r2SCAN+U+rVV10 predicts that Rb₂LiVBr₆ [C2/m] has a shortest V–Br distance of 2.55 Å, a shortest Li–Br distance of 2.66 Å and a shortest Rb–Br distance of 3.58 Å.
r2SCAN meta-GGA predicts that Li₃BiMg₂O₆ [C2/m] has a shortest Bi–O distance of 2.09 Å, a shortest Mg–O distance of 2.10 Å and a shortest Li–O distance of 2.14 Å.
r2SCAN meta-GGA gives Zr₂NbSe₄ [C2/m] a shortest Nb–Se distance of 2.65 Å and a shortest Zr–Se distance of 2.68 Å.
r2SCAN+rVV10 predicts that MnH₂C₆O₄S [C2/c] has a shortest H–C distance of 1.08 Å, a shortest C–O distance of 1.25 Å, a NN C–C separation of 1.37 Å, a shortest C–S distance of 1.71 Å and a shortest Mn–O distance of 2.09 Å.
r2SCAN meta-GGA predicts that CsCm₂F₈ [C2/m] has a Cm–F nearest-neighbor distance of 2.28 Å and a shortest Cs–F distance of 2.99 Å.
r2SCAN meta-GGA gives Mg₂Ag₃In [P-3m1] a shortest Mg–Ag distance of 2.84 Å and a shortest Ag–In distance of 2.88 Å.
r2SCAN meta-GGA gives double perovskite La₂ZnPtO₆ a shortest Pt–O distance of 2.03 Å, a shortest Zn–O distance of 2.07 Å and a shortest La–O distance of 2.40 Å.
r2SCAN meta-GGA predicts that MgCu₄Au₅ [P4/mmm] has a shortest Cu–Au distance of 2.66 Å and a shortest Mg–Au distance of 2.81 Å.
r2SCAN meta-GGA predicts that WRh₂Cu [I4/mmm] has a shortest Rh–Cu distance of 2.65 Å and a shortest W–Rh distance of 2.65 Å.
r2SCAN meta-GGA gives TiNi₄Pt₇ [P-1] a shortest Ni–Pt distance of 2.61 Å, a NN Ni–Ni separation of 2.62 Å and a shortest Ti–Pt distance of 2.66 Å.
r2SCAN meta-GGA gives KAc4F13 [I-4] a shortest Ac–F distance of 2.50 Å, a NN F–F separation of 2.57 Å and a shortest K–F distance of 2.61 Å.
r2SCAN+U predicts that Ca₃Ni₃PdO₈ [R-3m] has a shortest Pd–O distance of 2.03 Å, a shortest Ni–O distance of 2.13 Å and a shortest Ca–O distance of 2.30 Å.
r2SCAN meta-GGA predicts that CaNiRhP2 [I4/mmm] has a shortest Ni–P distance of 2.25 Å, a shortest Rh–P distance of 2.44 Å and a shortest Ca–P distance of 3.00 Å.
r2SCAN meta-GGA predicts that SrLaNi₈B₂ [P6/mmm] has a shortest Ni–B distance of 2.03 Å, a NN Ni–Ni separation of 2.50 Å, a shortest Sr–Ni distance of 2.90 Å and a shortest La–Ni distance of 2.94 Å.
r2SCAN meta-GGA predicts that Hf3Mn2In [P4/mmm] has a shortest Hf–Mn distance of 2.67 Å and a shortest Hf–In distance of 3.08 Å.
r2SCAN+rVV10 gives SrC [C2/m] a NN C–C separation of 1.28 Å and a shortest Sr–C distance of 2.65 Å.
r2SCAN+rVV10 gives C₄H₁₄ClErO₉ [C2/c] a shortest H–O distance of 0.98 Å, a shortest H–C distance of 1.09 Å, a shortest C–O distance of 1.26 Å, a shortest H–Cl distance of 2.12 Å and a shortest Er–O distance of 2.26 Å.
r2SCAN+rVV10 predicts that Pb₂ThF₈ [C2/m] has a shortest Th–F distance of 2.27 Å and a shortest Pb–F distance of 2.35 Å.
r2SCAN+U+rVV10 gives Mn₂P₄O₁₃ [C2/c] a shortest P–O distance of 1.48 Å and a shortest Mn–O distance of 1.88 Å.
r2SCAN meta-GGA predicts that Nb12PtGa3 [Pmmm] has a NN Nb–Nb separation of 2.48 Å, a shortest Nb–Ga distance of 2.86 Å and a shortest Nb–Pt distance of 2.86 Å.
r2SCAN meta-GGA gives Y₂VIr₃ [R-3m] a shortest V–Ir distance of 2.56 Å and a shortest Y–Ir distance of 2.94 Å.
r2SCAN+U predicts that BaSrCu₃CmO₇ [Pmm2] has a shortest Cu–O distance of 1.84 Å, a Cm–O nearest-neighbor distance of 2.40 Å, a shortest Sr–O distance of 2.72 Å and a shortest Ba–O distance of 2.73 Å.
r2SCAN+rVV10 gives YSnOSe2 [P4/nmm] a shortest Y–O distance of 2.24 Å and a shortest Sn–Se distance of 2.54 Å.
r2SCAN meta-GGA gives AlSnS₂ [R-3m] a shortest Al–S distance of 2.39 Å and a shortest Sn–S distance of 2.74 Å.
r2SCAN meta-GGA predicts that Cs₂BaBe₂F₈ [R-3m] has a shortest Be–F distance of 1.54 Å, a shortest Ba–F distance of 2.69 Å and a shortest Cs–F distance of 2.91 Å.
r2SCAN meta-GGA gives Y₄RuGa [C2/c] a shortest Y–Ru distance of 2.78 Å and a shortest Y–Ga distance of 3.05 Å.
r2SCAN+rVV10 gives C₄H₁₂F₆N₂Si [C2/c] a shortest N–H distance of 1.03 Å, a shortest H–C distance of 1.09 Å and a shortest Si–F distance of 1.69 Å.
r2SCAN+rVV10 gives stannite Cu₂MnGeTe₄ a shortest Cu–Te distance of 2.55 Å, a shortest Ge–Te distance of 2.63 Å and a shortest Mn–Te distance of 2.72 Å.
r2SCAN meta-GGA predicts that Hf₄CoNiAs₂ [Pm] has a shortest Ni–As distance of 2.40 Å, a shortest Co–As distance of 2.44 Å, a shortest Hf–Co distance of 2.61 Å and a shortest Hf–Ni distance of 2.66 Å.
r2SCAN meta-GGA gives LuOsB₂ [Pnma] a NN B–B separation of 1.77 Å, a shortest Os–B distance of 2.22 Å and a shortest Lu–B distance of 2.55 Å.
r2SCAN+rVV10 predicts that La4SiSbTe2 [P2/m] has a shortest La–Si distance of 3.08 Å, a shortest La–Sb distance of 3.19 Å and a shortest La–Te distance of 3.25 Å.
r2SCAN meta-GGA gives LaAgZnAs2 [P3m1] a shortest Zn–As distance of 2.58 Å, a shortest Ag–As distance of 2.62 Å and a shortest La–As distance of 3.02 Å.